Calculated properties

Calculations on the exit-channel complex of the gas-phase PtF6 + AlH3 → PtHF5 + AlH2F ligand exchange (triplet) with ωB97M-V//ωB97X-D3(BJ) (remark: not checked against measurements; strong spin-orbit coupling is left out) yield a H − H(separated reactants) at 298 K of -705.1 kJ/mol.
Calculations on the gas-phase encounter complex of Si(CH3)3(OCH3) and SiF(OSiH3)3 leading to SiF(CH3)3 and Si(OCH3)(OSiH3)3 (singlet; second reactant: a molecular model of a fluoride; surface modeled: silica) with r2SCAN-D4//ωB97X-D3(BJ) (remark: not checked against measurements) yield a H − H(separated reactants) at 298 K of -29.9 kJ/mol.
Calculations on the reactant complex of the gas-phase protolysis CuCl + (CH3)2NNH2 → Cu(CH3N(CH3)NH) + HCl (singlet) with ωB97M-V//ωB97X-D3(BJ) (remark: not checked against measurements) yield a H − H(separated reactants) at 298 K of -160.5 kJ/mol.
Calculations on the exit-channel complex of the gas-phase AlH(CH3)2 + SiH2I2 → Al(CH3)2I + SiH3I ligand exchange (singlet) with ωB97M-V//ωB97X-D3(BJ) (remark: not checked against measurements) yield a H − H(separated reactants) at 298 K of -117.9 kJ/mol.
With PW6B95-D3(BJ)//ωB97X-D3(BJ), we obtain for the prereaction complex for the ligand exchange TaI5(g) + AlH(CH3)2(g) → TaHI4(g) + Al(CH3)2I(g) (singlet) (remark: not checked against measurements) a H − H(separated reactants) at 298 K of -38.9 kJ/mol.
With PW6B95-D3(BJ)//ωB97X-D3(BJ), we obtain for the product complex of the gas-phase protolysis Cu(hfac)(vtms) + HCl → Cu(vtms)Cl + Hhfac (singlet; Hhfac: hexafluoroacetylacetone (enol), hfac: hexafluoroacetylacetonate, vtms: vinyltrimethylsilane, SiC5H12) (remark: not checked against measurements) a H − H(separated reactants) at 298 K of -22.6 kJ/mol.
With PBE0-D3(BJ)//ωB97X-D3(BJ), we obtain for the reactant complex of the gas-phase ligand exchange IrF6 + Al(CH3)3 → Ir(CH3)F5 + Al(CH3)2F (quartet) (remark: not checked against measurements; strong spin-orbit coupling is left out) a H − H(separated reactants) at 298 K of -187.2 kJ/mol.
With ωB97M-V//ωB97X-D3(BJ), we obtain for the product complex of the gas-phase reaction Al(CH3CH(CH3)O)(CH3)2 + Si(OH)(NH2)3 → Al(OSi(NH2)3)(CH3)2 + CH3CH(CH3)OH (singlet; second reactant: a molecular model of a silanol on nitride; surface modeled: silicon nitride) (remark: not checked against measurements) a H − H(separated reactants) at 298 K of -147.1 kJ/mol.
Calculations on the entrance-channel complex of the gas-phase AlF3 + SiH4 → Al(SiH3)F2 + HF silylation (singlet) with ωB97M-V//ωB97X-D3(BJ) (remark: not checked against measurements) yield a H − H(separated reactants) at 298 K of -31.5 kJ/mol.
With PBE0-D3(BJ)//ωB97X-D3(BJ), we obtain for the product complex of the gas-phase ligand exchange Cu(iPr-amd) + AlH3 → CuH + AlH2(iPr-amd) (singlet; iPr-amd: N,N'-diisopropylacetamidinate) (remark: not checked against measurements) a H − H(separated reactants) at 298 K of -283.1 kJ/mol.
With PBE0-D3(BJ)//ωB97X-D3(BJ), we obtain for the pre-reaction complex in the gas-phase reaction of HfCl4 with Si(NH2)4 to give Hf(NHSi(NH2)3)Cl3 and HCl (singlet; second reactant: a molecular model of an amino group; surface modeled: silicon nitride) (remark: not checked against measurements) a H − H(separated reactants) at 298 K of -155.6 kJ/mol.
Calculations on the product complex of the gas-phase protolysis Ti(N(CH3)2)4 + HCOOH → Ti(N(CH3)2)3(HCOO) + HN(CH3)2 (singlet) with PBE0-D3(BJ)//ωB97X-D3(BJ) (remark: not checked against measurements) yield a H − H(separated reactants) at 298 K of -120.5 kJ/mol.
Calculations on the prereaction complex for the ligand exchange MoO2F2(g) + AlCl3(g) → MoO2ClF(g) + AlCl2F(g) (singlet) with r2SCAN-D4//ωB97X-D3(BJ) (remark: not checked against measurements) yield a H − H(separated reactants) at 298 K of -108.4 kJ/mol.
With ωB97M-V//ωB97X-D3(BJ), we obtain for the product complex of the gas-phase abstraction Ir(MeCp)(chd) + O → Ir(cyclo[C(CH2)CHCHCHCH])(chd) + OH (triplet; chd: 1,3-cyclohexadiene) (remark: not checked against measurements) a H − H(separated reactants) at 298 K of -118.6 kJ/mol.
Calculations on the exit-channel complex of the gas-phase ReCl5 + AlH3 → ReHCl4 + AlH2Cl ligand exchange (triplet) with ωB97M-V//ωB97X-D3(BJ) (remark: not checked against measurements; strong spin-orbit coupling is left out) yield a H − H(separated reactants) at 298 K of -290.3 kJ/mol.
With PW6B95-D3(BJ)//ωB97X-D3(BJ), we obtain for the entrance-channel complex for gas-phase MoOF4 + Si(NH2)(OSiH3)3 → MoO(NHSi(OSiH3)3)F3 + HF (singlet; second reactant: a molecular model of an amino group on oxide; surface modeled: silicon oxynitride) (remark: not checked against measurements) a H − H(separated reactants) at 298 K of -93.0 kJ/mol.